Simulation summary

1. Pt₂B(0001) (P6₃/mmc)/Si(111) (Fd3̄m), lattice match 2: r2SCAN+rVV10 minimum distance across the interface d_min 2.38 Å, interface dipole Δ 0.271 eV
2. MoB₂(101̄4) (R3̄m)/ZnS(100) (F4̄3m): r2SCAN+rVV10 minimum distance across the interface d_min 1.81 Å, interface dipole Δ -1.73 eV
3. Fm-3m VN(100) on Fm-3m Mg2Si(110): r2SCAN+rVV10 minimum distance across the interface d_min 2.15 Å, interface dipole Δ -0.135 eV
4. Si(111) (Fd3̄m)/PbCl₂(001) (Pnma): r2SCAN+rVV10 minimum distance across the interface d_min 2.16 Å
5. Im-3m Fe(100) on Pn-3m SiC2N4(100): r2SCAN+rVV10 minimum distance across the interface d_min 1.89 Å, interface dipole Δ -2.56 eV
6. ScNi₂(111) (Fd3̄m)/CdF₂(111) (Fm3̄m), lattice match 2: r2SCAN+rVV10 minimum distance across the interface d_min 2.00 Å, interface dipole Δ -0.545 eV
7. Pt(110) (Fm3̄m)/Mg₃Sb₂(101̄1) (P3̄m1): r2SCAN+rVV10 minimum distance across the interface d_min 2.51 Å, interface dipole Δ 2.03 eV
8. MoC(101̄0) (P6̄m2)/Y₃Al₅O₁₂(110) (Ia3̄d): r2SCAN+rVV10 minimum distance across the interface d_min 1.30 Å